Formula; Case; Theory; Remark; Migration energy for a nearest-neighbour jump of 3.96 Å [eV]
thorium dioxide; migration of the Th vacancy, fluorite-type, q=-4; HSE06 hybrid DFT; not checked against measurements; 5.24